Calculated properties

PBEsol ΔSCF on r2SCAN+rVV10 geometries predicts that a surface Co atom (bonded to 9 Co, and to C of the adsorbate; level with the adsorbate-free surface's top heavy atom; one of 2 alike) beside intact adsorbed C2H4 on bare Co(0001) slab (surface concentration Γ = 1.19 nm⁻²) (remark: its calibration, in a metal, may not carry over; about the mean of a spin-split line) has a core-level Co 2p3/2 binding energy (from the Fermi level, calibrated to one measured line) of 778.20 eV.